## a-InGaZnO4 model prepared by cooling at 3 K/ps, In atom (neighbours O at 2.08, 2.12, 2.13, 2.15, 2.22 and 2.25 Å; nearest metal Ga at 2.93 Å; 6.33 Å from the defect) at an O vacancy holding one H (charge 0; as H on metal; the missing O was bonded to 1 In and 2 Ga; nearest metals Ga at 1.8 Å, Ga at 2.2 Å, In at 2.4 Å, In at 3.2 Å and In at 3.7 Å)
LAK on r2SCAN geometries results
remark: not checked against measurements; a learned potential made the glass; it may ionize in a larger cell; the isotropic part lacks core polarization; this form is never the stable one in HSE06
isotropic ¹¹⁵In HFCC: 119 MHz
A_min(¹¹⁵In) (hyperfine principal value of smallest magnitude): 117 MHz
¹¹⁵In hyperfine coupling tensor principal component (intermediate in magnitude): 118 MHz
¹¹⁵In HFCC (largest-magnitude principal component): 122 MHz